Within HSE06+D3, CuIn4SbF20 (space group P-1, #2) is found to have a ΔE_f of -2.37 eV/atom.
sanbornite (BaSi2O5) was studied in r²SCAN+rVV10, where its ΔE_f equals -3.21 eV/atom. Measurements on it find a formation enthalpy of -609 kcal/mol (298 K).
Fe8Ga (space group P-3m1) was studied in DFT (r2SCAN), where its ΔE_f equals -0.06 eV/atom.
Within r²SCAN+U, Mg15TiV4O20 (space group P-1, #2) is found to have a ΔE_f of -2.83 eV/atom.
Within HSEsol, monoclinic GeAs (space group C2/m) is found to have a ΔE_f of -0.06 eV/atom.
Ta3Te2 (space group I4/mmm, #139) was studied in r²SCAN+rVV10, where its ΔE_f equals -0.29 eV/atom.
CuGa3P2Se2 (space group P-4m2, #115) was studied in DFT (r2SCAN), where its ΔE_f equals -0.54 eV/atom.
Within DFT (r2SCAN), VW12Pb (space group I4/mmm, #139) is found to have a ΔE_f of 0.07 eV/atom.
Within r²SCAN+rVV10, AlPoI (space group P21/c, #14) is found to have a ΔE_f of -0.51 eV/atom.
Within r²SCAN+rVV10, Cd2SbN3 (space group Cmc21, #36) is found to have a ΔE_f of 0.25 eV/atom.
AlAs (space group Pbam, #55) was studied in DFT (r2SCAN), where its ΔE_f equals -0.58 eV/atom. Measurements on AlAs (F-43m) find a formation enthalpy of -0.6027 eV/atom (298.15 K).
Hf4GaPb2N2 (space group P-6m2) was studied in DFT (r2SCAN), where its ΔE_f equals -0.95 eV/atom.
Within r²SCAN+rVV10, GaSbO4 (space group P-421m, #113) is found to have a ΔE_f of -1.87 eV/atom.
Within DFT (r2SCAN), V14N15 (space group P-6m2, #187) is found to have a ΔE_f of -1.25 eV/atom.
Within DFT (r2SCAN), HfGeTe (space group P4/nmm) is found to have a ΔE_f of -0.77 eV/atom.
PbMg39O40 (space group P-1, #2) was studied in DFT (r2SCAN), where its ΔE_f equals -2.91 eV/atom.